bare Ru(0001), reaction MoCl5 → MoCl4* + Cl* at a full inhibitor layer of bis(dimethylamino)dimethylsilane (bound by SiMe2(NMe2)2 → SiC6H17N2* + ½ H2; 1.9 per nm²), less one molecule per cell,, 1.57 nm² cell; r2SCAN+rVV10; Bader charge of the reacting Ru atom at the transition state: 0.11 e; Bader charge of the reacting Mo atom at the transition state: 1.40 e; Bader charge of the reacting Cl atom at the transition state: -0.56 e